Calculated properties

1. a shorted capacitor of wurtzite Al0.67Sc0.33N (0001) between Pt(111) electrodes, 8 cation planes thick, ordered alloy with zigzag chains of the rarer cation, fcc Pt strained to fit the film, single domain, with In in place of all the outermost cations at its top interface, polarized toward the top interface: LDA on r2SCAN+rVV10 geometries (remark: not checked against measurements; a band edge is near the Fermi level in r2SCAN+rVV10, so carriers may spill into the film) out-of-plane electric field in the film (negative when opposite to the polarization) 6.7 MV/cm
2. an O vacancy near the interface of SiO2 on relaxed Si0.25Ge0.75(001), 2.9 Å into the amorphous SiO2 from interface 2, at a site bonded to 2 Si: TASK (remark: one site in one model; one charge is only metastable; the same calculation in HSE06 missed its lab check) +2/+1 CTL relative to the Si0.25Ge0.75 VBM -0.67 eV, +2/0 CTL relative to the Si0.25Ge0.75 VBM -1.99 eV, +1/0 CTL relative to the Si0.25Ge0.75 VBM -3.30 eV
3. H-passivated Si(111) (initially one H per top-layer Si) with HF added at a coverage of 1.7 nm⁻², recoil ejection of Si(SiH)F2 from the surface, single 24.88 eV recoil event, entire Si(SiH)F2 fragment knocked perpendicularly away from the surface, initially held by 3 Si–Si bonds with its Si atom 2.98 Å lower than the highest atom, lateral cell area 1.15 nm², 0 K: r2SCAN molecular dynamics normal kinetic energy of Si(SiH)F2 at 7.59 fs 23.98 eV, normal kinetic energy of Si(SiH)F2 at 15.17 fs 21.81 eV, normal kinetic energy of Si(SiH)F2 at 22.83 fs 19.40 eV, normal kinetic energy of Si(SiH)F2 at 30.54 fs 17.27 eV, normal kinetic energy of Si(SiH)F2 at 39.55 fs 15.98 eV, normal kinetic energy of Si(SiH)F2 at 48.66 fs 15.03 eV
4. chlorine-assisted abstraction NH3* + Cl* → NH2* + HCl* on Ir(111) precovered with 7.8 Cl per nm², cell cross-section 1.03 nm^2: harmonic transition-state theory on rev-vdW-DF2 (remark: this method missed its lab check on clean surfaces' barriers; the layer rearranges into a higher form than its reference, and a lower one may exist; the barrier may be too high, as the path starts above the reactants' lowest state; the search may have missed a lower arrangement of the layer) base-10 logarithm of the per-site forward rate constant in s⁻¹ at 200 °C and unit coverages -2.1, base-10 logarithm of the per-site forward rate constant in s⁻¹ at 300 °C and unit coverages 1.0, base-10 logarithm of the per-site forward rate constant in s⁻¹ at 400 °C and unit coverages 3.2, log10 of the backward rate constant in site⁻¹ s⁻¹ at 300 °C and unit coverages 11.4
5. [RuO(C3H2O4)(H2O)3] in aqueous solution, octahedral, triplet, ligand bound by 2 carboxyl O; ligand, in any protonation state: malonate: B3LYP-D4/C-PCM with no outer waters maximum harmonic frequency ω_max 3813 cm-1
6. Hf (hafnium) [No. 194], vacancy-trapped carbon, C adjacent to 6 Hf: r²SCAN (remark: rough, from a coarse k-mesh) Ω_rel -1.1 Å3
7. cubic diamond (carbon), O–S defect pair (O_{C}–S_{C}), charge +1, spin 1/2, about Cs symmetry, nucleus: O with 2 C at 1.39 Å, part of the defect, 2.02 Å from the atom with the most spin: HSE06 Np↑ − Np↓ in the atom's PAW sphere 0.055 electrons
8. Co (cobalt) [No. 194], vacancy-trapped phosphorus, ferromagnetic phase, 12 Co in the first coordination shell of P: RPBE q_Bader(P) -0.56 e, P Bader volume 14.0 Å3, magnetic moment on the P atom 0.01 μ_B, net magnetic moment change vs. the perfect lattice -3.2 μ_B
9. free-standing wz-ZnO(0001) (bulk space group P6_3mc, thickness of 6 cation layers), p(2×2), 1 extra O²⁻ on the + face and 1 O²⁻ vacancies on the − face per 36 Å² cell: r2SCAN+rVV10 (remark: not checked against measurements; unsure, as the film's gap is nearly or fully closed in r2SCAN+rVV10; rough) triplet energy relative to the singlet 2.0 eV
10. WN (tungsten mononitride) [No. 221], interstitial Cl atom (Cl_{i}), Cl_N plus the kicked-out N atom, p_HCl = p_H2 = 1 bar, competing compounds not considered: RPBE on rescaled r2SCAN geometries (remark: not checked against measurements; the lowest interstitial has a host atom off its site, which may take a high barrier to reach; in the undisturbed crystal it would dissolve less, bind to vacancies much more strongly and perhaps move faster) base-10 logarithm of the solid solubility of chlorine at 100 °C in atoms per matrix atom -65.9, base-10 logarithm of the solid solubility of chlorine at 400 °C in atoms per matrix atom -38.6, base-10 logarithm of the solid solubility of chlorine at 800 °C in atoms per matrix atom -25.9
11. TiSi2 (titanium disilicide) [No. 63], Ar hopping between interstitial positions, Ar kicks out Si and occupies its site en route, parallel to [001], the direction of fastest transport: r2SCAN + harmonic transition-state theory (remark: not checked against measurements; the lowest interstitial has a host atom off its site, which may take a high barrier to reach; the small cell strains the interstitial, raising its energy; the small cell strains the saddle, raising its energy; the barrier within one plane is at rougher settings; one saddle of the network is mostly a move of host atoms, with an assumed prefactor; one hop wasn't confirmed by a DFT saddle, so a barrier may be higher; a lower path may have been missed; most of the impurity would be trapped at vacancies, so a measured diffusivity would be lower; reaching this path from the most stable site may cost more) log₁₀ D (D in m²/s) at 100 °C -19.0, log₁₀ D (D in m²/s) at 400 °C -13.7, log₁₀ D (D in m²/s) at 800 °C -11.2, effective activation energy of diffusivity, −kB d(ln D)/d(1/T), at 400 °C 0.88 eV, log₁₀ of the diffusivity prefactor in m²/s at 400 °C -7.1
12. uncovered Cu(111) surface, reaction Ti(NMe2)3* → Ti(NMe2)2* + NMe2* (further dissociation; following Ti(NMe2)4 → Ti(NMe2)3* + NMe2*; the grafted Ti is bonded to three Cu of the surface), periodic surface cell, 0.88 nm²: r2SCAN+rVV10 (remark: a structure isn't fully relaxed; the saddle may be that of another motion) zero-point correction to the activation barrier -0.04 eV
13. breaking of the Si-N bond by OH⁻(aq) in SiN_x modeled as the cluster Si(NH2)3-NH2, associative pathway, 6 additional explicit waters, etchant concentration 1 mol/L: ωB97M-V/C-PCM//B3LYP-D4 (remark: this method missed its lab check; the change with temperature is unreliable; ωB97M-V's Si-N barriers are far below those from measured etch rates) decadic logarithm of the Eyring–Polanyi rate per bond in s⁻¹ at 80 °C with etchant at 1 mol dm⁻³ 0.8
14. clean m-ZrO2(-111), O atom (in C3H9OSi; bonded to Si, and to Zr of the surface) of reacted SiMe3(OH) (split into C3H9OSi (on Zr) and H (on O)), adsorbate coverage of 0.75 per nm²: HSE06 ΔSCF on r2SCAN+rVV10 geometries (remark: its lab check passed, but had no case like this; other products may be lower) binding energy Eb of the oxygen 1s level with respect to the vacuum level of the surface without adsorbates (calibrated to one measured line) 535.09 eV, ΔBE(O 1s) vs. the substrate peak -0.09 eV
15. ZrSiO4 (zirconium silicate) [No. 141], vacancy–H defect pair (Vac_{O}–H_{i}), charge 0, spin 1/2, about Cs symmetry, nucleus: Si with 4 O at 1.63 Å, 3.62 Å from the atom with the most spin: HSE06 (remark: this charge is never the stable one; the isotropic part lacks core polarization) isotropic hyperfine constant a(²⁹Si) -33.6 MHz, anisotropic ²⁹Si hyperfine constant b (A∥ = a + 2b) -0.81 MHz
16. an N vacancy with added 2 H near the interface of Al2O3 on GaN(0001), 6.2 Å into the GaN from interface 2, the N face, (000-1), of GaN against Al2O3: HISS (remark: one site in one model; not checked against measurements) passivation reaction energy Er (products minus reactants) using H2 molecules as the reference, with the Fermi level halfway between the GaN band edges 0.14 eV
17. (Be, Hf)-codoped w-GaN with Be on 8.33% and Hf on 8.33% of cation sites, σ = 0, Ga40Be4Hf4N48 SQS (one configuration), homogeneous P reversal, wurtzite → h-BN-like → inverted wurtzite: LDA (remark: not checked against measurements) polarisation switching barrier 362.3 meV per formula unit, energy difference between the reversed and initial states at fixed dopant positions -5.9 meV per formula unit, Ps along c (ΔP/2) 132.5 μC/cm2
18. monoclinic (P21/c) HfO2 with La on 6.25% of the cation sites and V on 6.25% of the cation sites, stress-free, one quasi-random Hf28La2V2O64 cell: r2SCAN+rVV10 average low-frequency dielectric constant at constant strain 20.6, smallest principal component of the clamped static dielectric tensor 15.9, intermediate principal clamped static permittivity ε^S 21.7, largest principal static dielectric constant at fixed strain 24.3
19. pre-reactive complex for gas-phase ligand exchange between NbHF4 and BH3 to form NbH2F3 and BH2F, total electron spin 0: PW6B95-D3(BJ)//ωB97X-D3(BJ) (remark: not checked against measurements) enthalpy change from the free reactants at 298 K -119.3 kJ/mol
20. (001)Si/HfO2 structure, O atom (bonded to 3 Hf at 2.00 to 2.17 Å; 3.5 Å from the defect's centre; 2.9 Å into the amorphous HfO2 from the interface) at an O vacancy with added H (charge +3; 0.5 Å into the amorphous HfO2 from the interface) in a stack: PBEsol ΔSCF on HSE06 geometries (remark: atoms' shifts narrowly missed their lab check; one small model of the interface; includes a wider rearrangement of the stack; atoms move off their sites; the passivant doesn't stay bonded at the defect) core-level shift (CLS) of O 1s from its mean binding energy inside the pristine (defect-free) amorphous HfO2 0.31 eV, initial-state term of the O 1s XPS chemical shift, measured from the mean peak position within the amorphous HfO2 layer of the model without the defect 0.41 eV, final-state term in ΔEB(O 1s), taking the interior mean of the defect-free amorphous HfO2 as zero -0.10 eV
21. CdTe (cadmium telluride) [No. 216], In_Cd at the Cd core of the 30° Shockley partial dislocation, Burgers vector 1/6⟨112⟩, line along ⟨110⟩, glide plane (111), core structure: glide set, unreconstructed, one defect per 18.5 Å of line: dielectric-dependent r2SCAN hybrid on r2SCAN geometries (remark: the same calculation in r2SCAN missed its lab check in Si; only the best place tried, as it's hardly bound or is repelled; includes the potential of a charged line, which depends on the cell) Eb to the dislocation (q = +1, Eb > 0 attractive) -0.18 eV
22. amorphous Ga-Zn oxide (Ga:Zn = 1:2), Zn atom (bonded to 4 O; 3.75 Å from the defect) at an O vacancy holding one H (charge +1; as H on metal; the missing O was bonded to 1 Ga and 2 Zn; nearest metals Ga at 1.7 Å, Zn at 1.9 Å, Zn at 3.3 Å, Zn at 3.3 Å and Ga at 3.3 Å): r²SCAN (remark: such values missed their lab check; a learned potential made the glass) C_Q(⁶⁷Zn) 30.1 MHz, asymmetry parameter η of the electric field gradient tensor 0.44
23. β-Ga2O3 [C2/m], Zn on Ga's site next to a vacancy of O, charge 0, spin 1/2, on the O site with 3 Ga at a mean 1.91 Å and the Ga site with 6 O at a mean 2.00 Å, about C1 symmetry, nucleus: Zn with 5 O at 1.96 to 2.16 Å, part of the defect, 3.38 Å from the atom with the most spin: DD-PBE0 on HSE06 geometries (remark: this charge is never the stable one; the isotropic part lacks core polarization) ⁶⁷Zn isotropic hyperfine interaction A_iso 10.2 MHz, ⁶⁷Zn anisotropic hyperfine constant b (A∥ = a + 2b) 2.06 MHz
24. a free-standing (100) film of 6 cation layers cut from polar orthorhombic (Pca21) HfO2, polar axis c, 1×2 cell, bare, doped with 1 Al for Hf and 1 F for O per 51 Å² cell, dopants in the middle layers: r2SCAN on r2SCAN+rVV10 geometries (remark: not checked against measurements; the doped film is only metastable; includes a rearrangement of a face) E_sol per Al (corundum + HF → monoclinic HfO2 + H2O) -0.217 eV per Al, absolute difference in vacuum-level step between the doped and undoped films 0.16 eV